First-principles data

At the r²SCAN level, FeCo3Ag (Cmcm) shows a density of states within about 0.2 eV of the Fermi level of 0.742 states/eV per atom, a spin polarisation near the Fermi level of -61.59 % and a largest spin moment on one atom of 2.928 μB.
According to DFT-LDA, niobium diboride (No. 191) (same cell size and shape as CrB2) has a density of states within about 0.2 eV of the Fermi level of 0.212 states/eV per atom and a mean Fermi velocity of 11.17 10⁵ m/s.
According to r2SCAN+D3(BJ), ordered CuSn0.5Ge0.5O3 (No. 25) (-0.5% biaxial strain parallel to (001)) has a density of states within about 0.2 eV of the Fermi level of 0.458 states/eV per atom, an energy relative to the unstrained cell of 0.524 meV/atom and a mean in-plane stress, positive in tension of -1.024 GPa.
At the HSE06+D3 level, silver cyanide (No. 160) (-1% biaxial strain parallel to (11-20)) shows a strain normal to the (11-20) plane of 1.229 %.
According to GGA-PBEsol, manganese gallium germanide (Mn4GaGe3) (No. 146) (+3.6% biaxial strain parallel to (10-10)) has a density of states within about 0.2 eV of the Fermi level of 0.696 states/eV per atom, a spin polarisation near the Fermi level of -0.18 %, a largest spin moment on one atom of 2.008 μB, an energy relative to the unstrained cell of 21.60 meV/atom and a mean in-plane stress, positive in tension of 7.874 GPa.
According to r2SCAN+D3(BJ), B7NSb6 (No. 119) (remark: doubtful: it includes the strain energy of another functional's geometry) has a formation energy of 0.52 eV per atom.
According to RS-DDH, sodium lead cobalt hydride (NaPbCoH6) (No. 216) has a calculated band gap of 2.87 eV.
At the r²SCAN level, Eu3ScPt4 intermetallic (No. 123) shows a formation energy of -1.07 eV per atom.
At the MGGAC level, Nb3Mn intermetallic (No. 129) (remark: not the ground state) shows a net magnetic moment of 0.75 μB per atom.
At the GGA-PBEsol level, Cr5Ir (P4/mmm) (-3% biaxial strain in the (100) plane, other dimensions held) shows a density of states within about 0.2 eV of the Fermi level of 0.975 states/eV per atom, a largest spin moment on one atom of 0.001 μB, an energy relative to the unstrained cell of 49.37 meV/atom and a mean in-plane stress, positive in tension of -23.95 GPa.
According to GGA-PBEsol, ordered PbHgS0.5Te1.5 (No. 12) has a formation energy of -0.19 eV per atom.
According to optB88-vdW, Ag3AsSe3 (No. 161) has a calculated smallest direct gap of 1.185 eV.
At the optB86b-vdW level, C2H8N4O3 (No. 14) (at 1 gigapascals) (remark: doubtful) shows a hole mass (harmonic mean over directions) of 3.465 m_e.
According to HSE06+D3, hafnium zirconium tin selenide (Hf2ZrSn2Se10) (No. 164) (+2% biaxial strain parallel to (0001)) has a calculated band gap of 1.23 eV.
At the HSE level, SiSeO (No. 144) shows a calculated band gap of 3.67 eV.
According to HSE06+D3(BJ), C38H22 (No. 14) (remark: doubtful: the cell isn't fully relaxed) has a calculated smallest direct gap of 1.986 eV and a hole mass (harmonic mean over directions) of 3.421 m_e.
At the HSE level, Zn5Hg2S4Se3 (No. 160) shows a volume of 23.0 Å³ per atom.
According to rev-vdW-DF2+SOC, Sn3VS2Se6 (No. 10) has a net magnetic moment of 0.08 μB per atom.
According to HLE17, HfZr2Se6 (P-31c) (+2% biaxial strain in the (0001) plane, other dimensions held) has a calculated smallest direct gap of 1.210 eV.
At the WC level, Hf2VNi3 intermetallic (No. 166) shows a density of states within about 0.2 eV of the Fermi level of 1.169 states/eV per atom.
According to SOGGA, MgCa2GeN (No. 123) has a bulk modulus of 67 GPa.
According to AM05, Ru4CuAl5 intermetallic (No. 123) (-3% [100] uniaxial strain) has a calculated band gap of 0.00 eV.
According to B1WC, cesium lead telluride (Cs2PbTe2) (No. 72) has a calculated band gap of 2.30 eV.
At the MACE-MPA-0 (machine-learned potential) level, Zn6GeO8 (Fm-3m) (at 6 GPa) shows a volume of 13.2 Å³ per atom.